Calculated properties

At the AM05 level, Ti$_2$Ir$_3$Al (space group P4/mmm, tetragonal) shows a formation enthalpy of -0.90 eV atom⁻¹.

At the PBEsol+DMFT level, Ti2SiPTe2 (space group P-4m2) shows a calculated E$_g$ of 0.00 eV.